First-principles data

## Nb2GaSb3 (space group P-4m2)
DFT (r2SCAN) results
density: 8.40 g/cm³
energy above competing phases: 15 meV/atom
cohesive energy: 4.21 eV/atom
states at Fermi level: 0.25 per eV per atom

## KBeB3N4 (space group C2)
DFT (r2SCAN) results
density: 1.87 g/cm³
energy above competing phases: 13 meV/atom
cohesive energy: 5.94 eV/atom

## TbHo2BiO3 (space group C2/m)
DFT (r2SCAN) results
density: 9.53 g/cm³
energy above competing phases: 50 meV/atom

## TaSbO4 (space group Cc)
DFT (r2SCAN) results
density: 7.42 g/cm³
energy above competing phases: 5 meV/atom
cohesive energy: 6.06 eV/atom
observed: TaSbO4 (stibiotantalite, Pna21): density 7.583 g/cm³ (synthetic, calculated from X-ray cell)

## PdPtBe (space group P4/mmm)
DFT (r2SCAN) results
density: 13.73 g/cm³
energy above competing phases: 100 meV/atom
cohesive energy: 4.98 eV/atom
states at Fermi level: 0.59 per eV per atom

## Zn4TeCl6 (space group F-43m)
DFT (r2SCAN) results
density: 2.78 g/cm³
energy above competing phases: 10 meV/atom
cohesive energy: 2.67 eV/atom

## SrLuReH6 (space group F-43m)
DFT (r2SCAN) results
density: 7.86 g/cm³
energy above competing phases: -3 meV/atom
cohesive energy: 3.63 eV/atom

## Ra2AuTl (space group Amm2)
DFT (r2SCAN) results
density: 8.80 g/cm³
cohesive energy: 2.59 eV/atom
states at Fermi level: 0.73 per eV per atom

## NaAl2Ge (space group I4/mmm)
DFT (r2SCAN) results
density: 3.15 g/cm³
energy above competing phases: 49 meV/atom
cohesive energy: 3.18 eV/atom
states at Fermi level: 0.18 per eV per atom

## hexagonal ReB2 (space group P6_3/mmc)
DFT (r2SCAN) results
density: 12.67 g/cm³
cohesive energy: 7.10 eV/atom
states at Fermi level: 0.20 per eV per atom
observed: density 12.669 g/cm³ (X-ray)

## Cd2Pb3 (space group I4/mmm)
DFT (r2SCAN) results
density: 10.22 g/cm³
energy above competing phases: 40 meV/atom
cohesive energy: 2.08 eV/atom
states at Fermi level: 0.44 per eV per atom

## Ca5As6P2 (space group C2/m)
DFT (r2SCAN) results
density: 3.72 g/cm³
energy above competing phases: -11 meV/atom
cohesive energy: 3.68 eV/atom